Calculated properties

1. clean m-ZrO$_2$($\bar{1}$11), F atom (bonded to W; F-W 1.83 Å; one of 2 alike) of intact adsorbed WF6, adsorbate coverage of 0.75 per nm²: HSE06 ΔSCF on r²SCAN+rVV10 geometries (remark: not checked against measurements; at best metastable, as a reacted form is lower; less sure, as electrons probably drifted into a level that the hole pulls down) ΔBE(F 1s) vs. F bonded to W in WF$_6$(g) -2.27 eV
2. bare AlN(10$\bar{1}$0) surface, F atom (bonded to Al of the surface; the higher in binding energy of 2 such) of reacted hexafluorobutadiene (split into 3 × F (on Al) and C4F3 (on Al and N)), adsorbate coverage of 1.08 per nm²: HSE06 ΔSCF on r²SCAN+rVV10 geometries (remark: not checked against measurements; other products may be lower) ΔBE F 1s vs. gaseous C$_4$F$_6$ reference (F bonded to C, r(F–C) 1.31 Å) -5.76 eV